{"formula": "K2CaCuBr5", "sg": "Cmc21", "xc": "r²SCAN+rVV10", "density of states effective mass for electrons [m0]": 0.35, "effective conduction band density of states (300 K) [cm^-3]": 5.2e+18, "energy of the next conduction band above the lowest one [eV]": 0.23, "m_h* [m0]": 2.7, "m_h* (DOS) [m0]": 5.6, "effective density of states at the valence band edge at room temperature [cm^-3]": 3.3e+20}
{"formula": "CsHg2PuCl8", "sg": "P-1", "xc": "HSE06 hybrid DFT", "computed band-gap energy [eV]": 2.84}
{"formula": "NaSm3SiS7", "sg": "P63", "xc": "r2SCAN meta-GGA", "bulk/shear modulus ratio": 1.88, "v_l [km s⁻¹]": 5.08, "transverse speed of sound [km s⁻¹]": 2.84, "mean sound speed [km s⁻¹]": 3.16, "Debye temperature (Θ_D) [K]": 339, "minimum lattice thermal conductivity [W/(m K)]": 0.78}
{"formula": "perovskite-type ErRh3B", "xc": "r2SCAN meta-GGA", "average Er Bader charge [e]": 1.67, "average Rh Bader charge [e]": -0.54, "average B Bader charge [e]": -0.05}
{"formula": "Zr2Fe3Co", "sg": "P63/mmc", "xc": "r2SCAN meta-GGA", "magnetisation μ_0M [T]": 0.95, "electron spin polarisation at ε_F [%]": -5}
{"formula": "Ba8In3", "sg": "P-1", "xc": "r2SCAN meta-GGA", "orbital-resolved DOS at E_F for Ba 5d (eV⁻¹ per Ba atom)": 0.36, "orbital-resolved DOS at E_F for In 5s (eV⁻¹ per In atom)": 0.014, "orbital-resolved DOS at E_F for In 5p (eV⁻¹ per In atom)": 0.32}
{"formula": "Sr3Ag2In", "sg": "P4/mmm", "xc": "r2SCAN meta-GGA", "minimum Sr–Ag interatomic distance [Å]": 3.38, "minimum Sr–In interatomic distance [Å]": 3.50}
{"formula": "Y2Ru4IrB4", "sg": "Fmmm", "xc": "r2SCAN meta-GGA", "⟨ε_2^inter⟩ (800–2500 nm)": 37}